{"compound": "H-terminated Si(111) (initially one H per surface Si) with 0.9 H atoms per nm² replaced by Br", "system": "recoil ejection of SiBr from the surface, single 18.78 eV recoil event, entire SiBr fragment knocked perpendicularly away from the surface, initially held by 3 Si–Si bonds with its Si atom 2.26 Å lower than the highest atom, lateral cell area 1.15 nm², 0 K", "method": "r2SCAN molecular dynamics", "magnetic moment within the SiBr's atomic spheres (at 73.42 fs) [μB]": 0.18, "magnetic moment within the SiBr's atomic spheres (at 87.69 fs) [μB]": 0.16, "magnetic moment within the SiBr's atomic spheres (at 100.46 fs) [μB]": 0.16}